Calculations on Ru2RbO6 [Fd-3m, No. 227] with DFT (PBEsol) yield a volume of 14 Å³/atom.
With DFT (PBEsol), we obtain for In3RbSe2 [P6/mmm, No. 191] (remark: without LO-TO splitting) a highest zone-center phonon frequency of 146 cm-1.
Calculations on InBSbAs [P3m1] with PET-OMat-S (machine-learned potential) yield a volume of 22 Å³/atom.
With DFT (PBE), we obtain for PbSi6C7 [I-4m2] a volume of 11 Å³/atom.
With HSE06 hybrid DFT, we obtain for a 2D sheet of moly disulfide (+3% uniaxial strain along a shortest lattice vector, other dimensions held) an electron affinity of 4.3 eV.
With DFT (PBEsol), we obtain for AuSbTe2O8 [P2, No. 3] (remark: doubtful) a mean electron effective mass of 0.36 m_e.
Calculations on AlMo [Cmmm, No. 65] with RPBE yield a density of states within about 0.2 eV of the Fermi level of 0.597 states/eV per atom and a mean Fermi velocity of 6.313 10⁵ m/s.
Calculations on MnFeCoNi [Pmm2] (-0.8% biaxial strain in the (001) plane) with PET-OMat-S (machine-learned potential) yield an energy relative to the unstrained cell of 1.503 meV/atom and a mean in-plane stress, positive in tension of -2.982 GPa.
Calculations on SnTiSr2O6 [P4/mmm, No. 123] with MS2 yield a computed smallest direct gap of 3.394 eV.
Calculations on ordered InAl0.5Ga0.5O3 [R3, No. 146] (+1.2% biaxial strain in the (0001) plane) with DFT (PBE) yield a strain normal to the (0001) plane of -0.959 %.
With DFT (PBEsol), we obtain for Ge3Si [R3m] (+1.2% biaxial strain in the (11-20) plane) an energy relative to the unstrained cell of 3.278 meV/atom and a mean in-plane stress, positive in tension of 1.981 GPa.
With SevenNet-0 (machine-learned potential), we obtain for zircon-type thorium orthogermanate (-3% uniaxial strain along [100]) an energy relative to the unstrained cell of 9.614 meV/atom and a uniaxial stress, positive in tension of -7.083 GPa.
With GW (G0W0@PBE), we obtain for ordered AlAs0.25P0.25Sb0.5 [Pm, No. 6] a computed smallest direct gap of 1.364 eV.
With DFT (PBEsol), we obtain for TaTiC2 [R-3m, No. 166] (+1% biaxial strain in the (0001) plane) a density of states within about 0.2 eV of the Fermi level of 0.297 states/eV per atom, a mean Fermi velocity of 6.639 10⁵ m/s, an energy relative to the unstrained cell of 3.845 meV/atom and a mean in-plane stress, positive in tension of 6.029 GPa.
Calculations on CuIr [P-6m2, No. 187] with PET-OMat-S (machine-learned potential) yield an elastic constant C44 of 48.44 GPa, a Poisson's ratio (Hill average) of 0.339, a longitudinal speed of sound in a polycrystal of 4.570 km/s, a transverse speed of sound in a polycrystal of 2.256 km/s and an elastic Debye temperature of 316.6 K.
With DFT (PBE), we obtain for SnTiPbSrO6 [R3m, No. 160] a mean electron effective mass of 0.83 m_e.